Simulation summary

## the gas-phase ion-pair formation e⁻ + BCl2(NiPr2) → BCl2⁻ + NiPr2⁺ (rearranged) + e⁻
r2SCAN-D4//ωB97X-D3(BJ) results
remark: not checked against measurements
0 K thermochemical limit for the reaction: 8.44 eV

## V_O–2H complex near the Al₂O₃/cation-terminated In₀.₅Ga₀.₅As(001) interface, 0.1 Å into the In₀.₅Ga₀.₅As from interface 1, its upper cation-terminated (001) face against Al₂O₃
TASK results
remark: one site in one model; the same calculation in HSE06 missed its lab check
Fermi level position above the In₀.₅Ga₀.₅As VBM where the stable charge state changes between +2 and 0: 0.21 eV

## pristine Co(0001), N atom (in NH2; bonded to 2 H, and to 2 Co of the surface) of the adsorbed product of the step NH3 → NH2* + H* (NH3 dissociates at a bond to H), surface concentration Γ = 1.19 nm⁻²
PBEsol ΔSCF on r2SCAN+rVV10 geometries results
remark: not checked against measurements; the product may have lower forms
E_B(N 1s) + Φ(adsorbate-free surface) − E_B(N 1s of N bonded to 3 H in gas-phase NH₃): -2.60 eV

## second intermediate in the aqueous cleavage of the Si-Si bond of Si(OH)3-Si(SiH3)(GeH3)2 (a cluster model of SiGe) by HF, 3 further explicit waters, etchant at 1 mol/L, associative path; at this point: with the bond broken and a new group on the center
ωB97M-V/SMD//B3LYP-D4 results
central Si atomic charge (IAO): 2.00 e
intrinsic atomic orbital (IAO) charge of the departing silicon: -0.45 e
new-bond Si–F Wiberg index: 0.63